When a (11-20)-oriented rhombohedral Mn5Al8 surface is calculated with r²SCAN, the work function Φ is 4.31 eV.